Computed values

CrIr6V (P4/mmm, no. 123) by EV93 -> total magnetic moment per atom 0.2 μB/atom